First-principles data

Compound & Space group & System & Theory & Remark & Result \\
\hline
IrRu & P4/mmm & 3:3 superlattice & DFT-PBE & - & average DOS within approximately ±0.4 eV of the Fermi level 1.006 states/eV per atom; orientationally averaged unscreened plasma frequency 8.660 eV; ab-plane unscreened plasma frequency 9.041 eV; ω$_p$ ∥ c 7.841 eV; ρ × λ (directional average) 4.459 10⁻¹⁶ Ω m²; product of resistivity and electron mean free path in the ab plane 4.088 10⁻¹⁶ Ω m² \\
EuGe2 & P6/mmm & - & DFT (r2SCAN) & - & calculated VBM–CBM gap 0.00 eV \\
TaSSe & - & sheet & DFT (LDA) & - & average DOS within approximately ±0.2 eV of the Fermi level 0.809 states/eV per atom \\
PbAl$_2$GeI$_2$ & - & 2D sheet, two monolayers in the same orientation, iodine above aluminum & DFT (LDA) & doubtful & work function Φ 3.96 eV \\